## ordered Zr0.5Ti0.5Co3Al2 (I4/mmm)
optB88-vdW results
remark: doubtful: it includes the strain energy of another functional's geometry
enthalpy of mixing ΔH_mix from the P4/mmm end members TiCo3Al2 and ZrCo3Al2: 19.55 meV/atom